Calculations on cubic Ta6Co16Ge7 [Fm-3m] with r2SCAN yield a shear modulus of 117 GPa and a Young's modulus of 299 GPa.
With r2SCAN, we obtain for Ni3(O2)4 [R-3] a shear modulus of 82 GPa and a Young's modulus of 207 GPa.